Calculations on the Ga_Zn defect in Y₄PtZn₂Al (R-3m) (site fraction 1/8) with r²SCAN yield an a of 5.028 Å, a c-axis lattice parameter of 24.54 Å, a mean dopant-site bond length (CN = 14) of 3.291 Å and a change in average atomic volume of 0.138 %. Calculations on MoCo₅(10-10) surface (P-62m) (thickness t = 15.1 Å) with vdW-DF2 yield a work function φ of 4.9 eV. With GGA-PBEsol, we obtain for Au₃Ge₂ (P-1) a D(E) averaged from about 0.2 eV below to about 0.2 eV above EF of 0.350 states/eV per atom. Calculations on V substituting for Mn in LaMnSiN (P4/nmm) (1 in 8) with GGA-PBEsol yield a ΔE_sub of 0.2 eV. With LDA, we obtain for K₃Ag₃Sb₂ (R-3m) a volume of 28 Å^3/atom. With HSE, we obtain for the Cu_Ru defect (site 1 of 4) in Ru₇Ir₃ (P-6m2) (x_Cu = 4.76%) a D(E) averaged from about 0.4 eV below to about 0.4 eV above EF of 0.676 states/eV per atom. With r²SCAN, we obtain for HfTa₃Si₂(110) surface (Fmm2) (thickness t = 8.8 Å) a work function φ of 3.9 eV. Calculations on Cs₅CuBi₂(11-20) surface (R-3m) (thickness t = 16.1 Å) with HISS+SOC yield an electron affinity χ of 1.8 eV.